Calculated properties

Cadmium substituting for calcium in Ca2Rh3CuSb4 (C222, No. 21) (1/6 substitution) was studied in HSE06, where its density of states within about 0.4 eV of the Fermi level equals 0.396 states/eV per atom.

Within optB88-vdW, a slab model of the (100) surface of ZrIrSi (around 13 angstroms thick, outermost silicon swapped out for tin) is found to have a density of states within about 0.2 eV of the Fermi level of 0.719 states/eV per atom.

Lu3InO6 (R-3, No. 148) was studied in r2SCAN, where its energy of formation equals -3.4 eV/atom.

Within PET-OMat-S (machine-learned potential), indium substituting for germanium in Ba2GeAs2 (P21/c, No. 14) (1/8 substitution) is found to have a substitution energy of 0.2 eV.